Computed values

Compound  Symmetry  Theory  Result  observed
URhIn  #189  r²SCAN  magnetic moment 0.00 μB/atom  -
Ba₂CrS₄  #63  r²SCAN  cell volume per atom 30.0 Å^3/atom  -
TlI  #88  HSE06  calculated smallest direct band-gap energy Eg,dir 2.92 eV  TlI (Cmcm): band gap = 2.8 eV
SrFe2AsN  Cmcm  r²SCAN  cell volume per atom 15.6 Å^3/atom  -